When melt-quenched amorphous Se0.67Sb0.33 is calculated with r²SCAN+rVV10 (remark: a learned potential made the glass), the phonon heat capacity Cv(100 K) in the harmonic approximation is 0.206 J/(g K), the phonon heat capacity Cv(150 K) in the harmonic approximation is 0.235 J/(g K), the phonon heat capacity Cv(200 K) in the harmonic approximation is 0.248 J/(g K), the phonon heat capacity Cv(250 K) in the harmonic approximation is 0.255 J/(g K), the phonon heat capacity Cv(300 K) in the harmonic approximation is 0.259 J/(g K) and the phonon heat capacity Cv(400 K) in the harmonic approximation is 0.263 J/(g K).
When melt-quenched amorphous Si-C (36 at.% C, balance Si, 2.368 g/cm3) is calculated with r²SCAN+rVV10 (remark: a learned potential made the glass), the phonon heat capacity Cv(100 K) in the harmonic approximation is 0.212 J/(g K), the phonon heat capacity Cv(150 K) in the harmonic approximation is 0.384 J/(g K), the phonon heat capacity Cv(200 K) in the harmonic approximation is 0.533 J/(g K), the phonon heat capacity Cv(250 K) in the harmonic approximation is 0.652 J/(g K), the phonon heat capacity Cv(300 K) in the harmonic approximation is 0.744 J/(g K) and the phonon heat capacity Cv(400 K) in the harmonic approximation is 0.869 J/(g K).